Simulation summary

Ga5RhY3 (space group P-62m, hexagonal) was studied in r²SCAN, where its electronic DOS at the Fermi energy equals 0.29 per eV per atom. Sc3Fe2Si4 (space group C2/m) was studied in r²SCAN, where its elastic constant C11 equals 191 GPa, its elastic constant C12 equals 85.8 GPa, its elastic constant C13 equals 42.0 GPa, its elastic constant C22 equals 231 GPa, its elastic constant C23 equals 57.8 GPa and its elastic constant C33 equals 221 GPa. KPO2F2 (space group Pnma) was studied in HSE, where its theoretical smallest direct band-gap energy Eg,dir equals 7.42 eV and its theoretical band gap including spin-orbit coupling equals 7.38 eV. Within r²SCAN, ZnCa2Ba (space group Immm, orthorhombic) is found to have an average Bader volume of Ba of 37.2 Å3, an average Bader volume of Ca of 29.1 Å3 and an average Bader volume of Zn of 57.8 Å3.